{"formula": "Ir6La4O19", "sg": "I23", "xc": "PBEsol", "atomic volume [Å³ per atom]": 12.6}